Calculated properties

Within HISS, an O vacancy near the interface of amorphous SiO2 on β-Ga2O3(-201) (6.1 Å into the β-Ga2O3 from interface 1, total charge 0, reaction: the O vacancy + H2 → 2 H on its cations) (remark: one path at one site in one model; the H2 is bound to the site; not checked against measurements) is found to have an energy of the reaction-path starting point relative to the neutral site and H2 at infinite separation of 2.55 eV, a saddle-point energy relative to the neutral site and H2 at infinite separation of 2.61 eV and a final-state energy relative to the isolated neutral site and gas-phase H2 of 0.56 eV.